Pd8SnTe2 [#8] by DFT (r2SCAN) → intraband plasma frequency 3.33 eV, √⟨v_F²⟩ 4.56 ×10⁵ m/s, λ × ρ0 21.4 ×10⁻¹⁶ Ω m², min. plasma freq. 2.49 eV, maximum plasma frequency 3.98 eV, electrical resistivity times electron mean free path (ρ·λ) for transport along the best axis 15.3 ×10⁻¹⁶ Ω m²
Au6AlSn [#12] by DFT (r2SCAN) → intraband plasma frequency 6.27 eV, √⟨v_F²⟩ 10.2 ×10⁵ m/s, λ × ρ0 13.3 ×10⁻¹⁶ Ω m², min. plasma freq. 6.01 eV, maximum plasma frequency 6.63 eV, electrical resistivity times electron mean free path (ρ·λ) for transport along the best axis 12.0 ×10⁻¹⁶ Ω m²